First-principles data

Formula; Space group; Case; Method; Remark; Formation energy per atom [eV per atom]
rhombohedral ordered Sr0.5Ca0.5O; R-3m, #166; 2 + 2 superlattice; r2SCAN; -; -3.10
cadmium bromide; -; free-standing 2D crystal; PET-MAD-S 1.6 (machine-learned potential); doubtful: it includes the strain energy of another functional's geometry; -1.16
Ti4V; I4/m; -; PBEsol; -; 0.08
VCrW6; Pmmm; 1 + 1 superlattice; OFR2; doubtful: it includes the strain energy of another functional's geometry; -0.01
monoclinic Fe2Co2Ni3Pd3 intermetallic; Pm, #6; 1 + 1 superlattice; SevenNet-l3i5 (machine-learned potential); -; 0.08
orthorhombic TaNi3AlGa intermetallic; Pmmm, #47; 1 + 1 superlattice; r2SCAN-L; doubtful: it includes the strain energy of another functional's geometry; -0.40
orthorhombic Y2Co3RuSi2Ge2; Pmm2, #25; 1 + 1 superlattice; PET-OMat-S (machine-learned potential); -; -0.72
Sc2Rh4Ni2BC; P4/mmm; 2 + 2 superlattice; SevenNet-0 (machine-learned potential); -; -0.59
cubic ordered Hf0.5Ti0.5Cr2; F-43m, #216; 1 + 1 superlattice; PET-OMat-S (machine-learned potential); -; -0.10
orthorhombic Ag5Pd5Sn2 intermetallic; Pmmm, #47; 1 + 1 superlattice; LDA; -; -0.23
GaAlO2; R-3m; -; mBEEF; doubtful: it includes the strain energy of another functional's geometry; -2.41
orthorhombic Ni2CuSn intermetallic; Amm2, #38; -; TM; doubtful: it includes the strain energy of another functional's geometry; -0.21